With r²SCAN, we obtain for the (010) surface of Ga3AlP2As2 in Cm (9.8 Å film) (remark: doubtful: it includes the strain energy of another functional's geometry) a surface energy per unit area of 0.84 J/m2. Calculations on the (11-20) surface of In2Ga2AlAs5 in R3m (6.3 Å film) with PBE yield an IP of 5.06 eV. Calculations on P substituting for N in Zr3CN in R3c (1 in 6) with PBEsol yield an energy of substitution of 1.85 eV. Calculations on a neutral Ga antisite on the N site (GaN) (site 3 of 4) in trigonal Ga<sub>3</sub>N<sub>2</sub>P in P3m1 (36-atom supercell, referenced to the pure elements) with PBEsol yield an energy of formation of 3.79 eV. Calculations on a neutral C interstitial in Pd3Cu in I4/mmm (32-atom cell, Pd-rich) with PBEsol yield an energy of formation of 0.78 eV. Calculations on a (10-10)-oriented film of GaN (~8 Å thick, outermost Ga replaced by In) with SCAN yield an electron affinity (EA) of 4.42 eV. With r2SCAN+rVV10, we obtain for a sheet of PbSi3C3Sn in R3m (1 layer) a calculated bandgap of 0.00 eV. Calculations on In3GaAs3P in Amm2 with PBEsol yield a Hill-averaged shear modulus G<sub>H</sub> of 29.68 GPa, an aggregate Young's modulus Y (VRH) of 76.45 GPa, a ΔH<sub>mix</sub> relative to In<sub>3</sub>GaP<sub>4</sub> (Amm2) and In<sub>3</sub>GaAs<sub>4</sub> (Amm2) of 15.54 meV/atom, a Poisson's ratio (Hill) of 0.288, a calculated Vickers hardness (empirical relation) of 4.482 GPa and a longitudinal wave velocity of the polycrystalline aggregate of 4.323 km/s.